r2SCAN meta-GGA run on CsKThF6 (P-31c) finished: calculated smallest direct gap = 7.03 eV, calculated band gap including spin-orbit coupling = 6.72 eV
r2SCAN meta-GGA run on VNi8 (I4/mmm) finished: calculated E_g = 0.00 eV
r2SCAN meta-GGA run on Nd3MnAlS7 (P6_3) finished: number of 5d electrons per neodymium atom in filled states = 1.8, number of 3d electrons per manganese atom in filled states = 5.3, centre of gravity of the occupied Mn 3d states with respect to the top of the valence band = -2.68 eV, number of 3p electrons per aluminum atom in filled states = 1.6, number of 3p electrons per sulfur atom in filled states = 4.8, centre of gravity of the occupied S 3p states with respect to the top of the valence band = -2.65 eV
r2SCAN meta-GGA run on La2Rh3CuGe4 (P-4m2) finished: hyperbolic window width = 0.00 eV, mean imaginary dielectric constant ε₂ due to interband transitions at wavelengths of 800 to 2500 nm = 41
r2SCAN meta-GGA run on Zr3Pd2CuAl3 (P-62m) finished: L* (CIELAB colour) = 81, CIELAB red-green coordinate a* = -3, b* (CIELAB color) = 3, CIELAB chroma = 4
r2SCAN meta-GGA run on Li4CrNbTe2O12 (P1) finished: N_v at room temperature = 1.2e+20 cm^-3, valence-band separation E_v1 − E_v2 within the VBM spin channel = 0.23 eV, magnitude of the VBM offset between spin channels = 1.48 eV
r2SCAN meta-GGA run on MgGaAl (P-6m2) finished: R(450 nm) = 83 %, R(550 nm) = 83 %, R(633 nm) = 78 %, R(650 nm) = 77 %
r2SCAN meta-GGA run on WC-type ZrS (P-6m2) finished: real part of the dielectric function at 633 nm = 7.8, imaginary part of the dielectric constant at a wavelength of 633 nm = 21